Calculated properties

MnPd4Au4 (I4/mmm) / r2SCAN / absorption of a small sphere in water (400 to 700 nm): 18 μm²/μm³ / absorption of a small sphere in water (700 to 1350 nm): 5.5 μm²/μm³